W2Mo2STe7 [P3m1], tin-for-tungsten substitution (SnW) (next to 6 Te), 1 in 6 by HISS -> theoretical occupied-unoccupied gap 0.000 eV
BaSrPd2Zn2 [P-3m1], magnesium-for-zinc substitution (MgZn), 1 in 8 by optB88-vdW -> D(E) averaged from about 0.4 eV below to about 0.4 eV above EF 0.415 states/eV per atom
HfSn2GeO8 [P-4m2], neutral vacant oxygen site (VO) (next to 1 Hf and 2 Sn), 24-atom cell, from the pure elements by MS2 (remark: doubtful: it includes the strain energy of another functional's geometry) -> ΔEf 4.4 eV
ScMoO2(11-20) surface [R-3m], 6.0 Å film by DFT-r2SCAN -> surface formation energy 0.4 J/m²
Al7P3As3Sb [Imm2] by DFT-r2SCAN -> a-axis lattice constant 4.004 Å, unit cell dimension b 4.004 Å, c 39.62 Å
NiAl5 [P-3m1] by DFT-HSE06 (remark: doubtful: it includes the strain energy of another functional's geometry) -> heat of formation -0.2 eV atom⁻¹
Tl2ZrSe3 [P21/m] by DFT-PBEsol (remark: without LO-TO splitting) -> maximum zone-center phonon frequency (no LO-TO splitting) 223 1/cm
BaCuBi [P-6m2], neutral bismuth antisite on the copper site (BiCu), 24-atom cell, from the pure elements by mBEEF (remark: doubtful: it includes the strain energy of another functional's geometry) -> ΔEf 0.3 eV
TiRuIrAl(110) surface [F-43m], 6.4 Å film by DFT-r2SCAN -> nearest-neighbor distance averaged over all atoms 2.552 Å, height difference between the highest and lowest nuclei in the film 4.550 Å, minimum atomic pair distance r_min 2.499 Å
InSbSe3, freestanding sheet by DFT-HSE06 -> EA 4.6 eV
Hf4TiC5 [I4/m], (100) surface, 14.4 Å film by SG4 (remark: doubtful: it includes the strain energy of another functional's geometry) -> surface formation energy 2.7 J/m²
AgGeTaO5 [C2/c], neutral vacant silver site (VAg), 32-atom cell by DFT-r2SCAN -> mean radial shift ⟨Δr⟩ of the defect's first neighbours (negative if inward) 0.076 Å, maximum host-atom displacement 0.219 Å
Y5Ru2O12 [C2/m], Rh substituting for Ru, 1 in 4 by AM05 -> net magnetic moment of the simulation cell (spin only) 7 Bohr magnetons, largest on-site spin moment 1.714 Bohr magnetons
Ca3Mg3In2Ga, (10-10) slab, about 14 Å thick (on the ordered crystal's own axes), with Li for the outermost Ca by DFT-HSE06 -> WF 3.5 eV
Cs3CdBr5 [I4/mcm], Ga substituting for Cd, 1 in 4 by DFT-PBEsol -> ΔE_sub 1.1 eV
α-LiMgN(110) surface [F-43m], 8.8 Å film by DFT-HSE06 -> surface formation energy 1.5 J/m²